| compound | symmetry | method | remark | transverse sound velocity vt of the polycrystalline aggregate [km s⁻¹] | Debye temperature derived from elastic moduli [K] |
|---|---|---|---|---|---|
| AlGa3W8 | Immm, No. 71 | DFT-PBEsol | - | 2.405 | 323.7 |
| AgAlSe2SiTe2 | C2, No. 5 | PET-OMAD-S (machine-learned potential) | - | 1.944 | 215.0 |
| Nb2Ni3Pt | C2, No. 5 | PET-OMat-S (machine-learned potential) | - | 2.654 | 367.8 |
| BaSrGaGe | Amm2 | DFT-HSE06 | - | 2.161 | 222.3 |
| B2GaInN4 | I-42m, No. 121 | DFT-PBEsol | - | 4.837 | 765.7 |
| Co3Nb2Ni3 | C222, No. 21 | MACE-MPA-0 (machine-learned potential) | - | 3.382 | 485.2 |
| CuAu7Ag2 | C2 | EAM (force field) | - | 1.413 | 187.3 |
| InAlBSb3 | Cm | DFT-PBEsol | - | 2.451 | 272.3 |
| yttrium niobate | P2/c, No. 13 | DFT-r2SCAN | - | 3.565 | 515.3 |
| Rh4SSc4Te3 | P-43m, No. 215 | DFT-PBEsol | - | 2.556 | 317.9 |
| Cr2CoAl3 | P4/mmm | DFT-PBEsol | not the ground state | 3.893 | 551.7 |
| AsF8PTl2 | C2, No. 5 | DFT-PBEsol | - | 0.856 | 108.6 |